RPA@r2SCAN gives Be₄SO₃ (No. 215) a ΔE_mix vs. F-43m BeS and F-43m BeO of 291.9 meV per atom.